Simulation summary

| formula | space group | system | theory | remark | result |
|---|---|---|---|---|---|
| bare, distorted (100) surface of cubic TaN | - | F atom (bonded to Ta of the surface; F-surface Ta 1.88 Å) of reacted hexafluorobutadiene (split into C4F2 (on N and Ta) and 4 × F (on Ta)), 0.65 nm⁻² coverage | r²SCAN on r²SCAN+rVV10 geometries | the thin slab distorts; the surface is metastable, as it has a lower form; other products may be lower | Bader charge of F (ground state) -0.66 e; Bader charge of F (with the core hole, counting its charge) 0.01 e; adsorbate's gain of Bader electrons with the core hole (which overstates the charge transfer) 0.45 |
| the gas-phase dissociative ionization e⁻ + CF3CO → CF2CO + F⁺ + 2 e⁻ | - | parent molecule: trifluoroacetyl radical | B2GP-PLYP-D3(BJ)//ωB97X-D3(BJ) | not checked against measurements | thermochemical threshold energy at 0 K 21.17 eV |
| gas-phase dissociation MgCl(OSiMe3)⁻ → MgCl + OSiMe3⁻ | - | - | ωB97M-V//ωB97X-D3(BJ) | not checked against measurements | dissociation energy at 0 K 2.83 eV |
| Si2N2O | Cmc21 | interstitial H, charge -1, C1 symmetry, local vibrational mode: the 2nd highest of 2, a bend or wag of H across its bond to Si | r2SCAN meta-GGA | may lie within the host's longitudinal optical band | share of the mode's kinetic energy (on the defect's H) 0.86 |
| amorphous phase of In-Ga-Zn-O with 1:1:2 cation stoichiometry | - | O atom (bonded to 2 Ga and 1 Zn at 1.89 to 2.03 Å), sample 5, generated by quenching, no defect introduced | r2SCAN meta-GGA | such values missed their lab check; a learned potential made the glass | quadrupole coupling C_Q of ¹⁷O 4.85 MHz; field-gradient asymmetry η 0.83 |
| Si | - | substitutional manganese dopant, charge -2, spin 5/2, about Td symmetry, nucleus: Si with 3 Si at 2.33 Å and 1 Mn at 2.43 Å, 2.43 Å from the atom with the most spin, mean of 4 alike | r²SCAN on HSE06 geometries | the isotropic part lacks core polarization | isotropic ²⁹Si hyperfine coupling a 17.9 MHz; axial ²⁹Si hyperfine coupling b (A∥ = a + 2b) -0.63 MHz |
| C54-Si2Ti | - | silicon-on-titanium antisite | r2SCAN meta-GGA | not checked against measurements | lowest principal value of the elastic dipole (positive if it expands the crystal) -4.6 eV; middle principal value of the elastic dipole (positive if it expands the crystal) 0.6 eV; highest principal value of the elastic dipole (positive if it expands the crystal) 5.6 eV |
| amorphous SiO2 with 1.4 free OH per nm² | - | recoil ejection of H from the surface, kick along the outward normal to the H atom, which has 1 H-O bond to the surface and is outermost, 1.45 nm² cell at 0 K | PBEsol on r²SCAN geometries | not checked against measurements; a learned potential made the glass | frozen-atom removal energy (to take neutral H far away with every atom frozen) 5.62 eV |
| isolated neutral Ca–Ta diatomic system | - | zero of energy at infinitely separated atoms, lowest electronic state obtained | scalar-relativistic Hartree-Fock | not checked against measurements; lacks spin-orbit coupling, which matters here | interaction energy (1 Å apart) 149.8 eV; interaction energy (1.1 Å apart) 98.29 eV; interaction energy (1.2 Å apart) 66.27 eV; interaction energy (1.3 Å apart) 45.06 eV; interaction energy (1.4 Å apart) 30.76 eV; interaction energy (1.5 Å apart) 21.15 eV |
| fluorine interstitial (F_i) in amorphous InGaZnO4 | - | at a site where it rests at charge -1 as a fluoride ion, with F bonded to Ga at 2.06 Å, Ga at 2.23 Å, In at 2.24 Å, In at 2.61 Å, Fermi level at the conduction band minimum, against ½F2 | r2SCAN meta-GGA | a learned potential made the glass; not checked against measurements; one site in one model | formation energy (charge -1) -2.86 eV |
| first transition state of Si-O bond breaking in the wet etching of SiO2 by aqueous OH⁻ (cluster model Si(OSiH3)2(OCH3)-OSiH3) | - | 3 further explicit waters, etchant at 1 mol/L, associative path; at this point: Si-O forms | ωB97M-V/SMD//B3LYP-D4 | - | Si-O Wiberg bond order (bond to the leaving group) 0.72; intrinsic atomic orbital charge on the central Si 1.89 e; intrinsic atomic orbital charge on the leaving O -1.01 e; Si-O Wiberg bond order (forming bond) 0.18 |
| amorphous Si3N4 with 4.3 NH2 and 4.3 NH per nm² | - | reaction N-[C4H8O]* + Hf(OtBu)4 → N-Hf(OtBu)3* + [C4H8O]OtBu* (Hf(OtBu)4 = tetrakis(tert-butoxo)hafnium) at a full inhibitor layer of butanal (bound by butanal → C4H8O*; 0.9 per nm²), 1.16 nm² cell | HSE06-D3(BJ)//r²SCAN+rVV10 | not checked against measurements; its edge-sharing tetrahedra may be unusually reactive; one patch of a glass that a learned potential made; the slab has a lower form | reaction energy (from the separated reactants to the adsorbed products) 0.19 eV |